First-principles data

Crystal, Symmetry, Functional, Lattice constant a [Å], Lattice constant c [Å], Density [g/cm³], Mean distance to the nearest neighbour [Å], Shortest distance between two atoms [Å], lab value
MgCu2SiS4, I-42m, r2SCAN, 5.392, 10.23, 3.438, 2.222, 2.144, "MgCu2SiS4 (phase not stated): density 3.392 g/cm³ (X-ray density, orthorhombic)"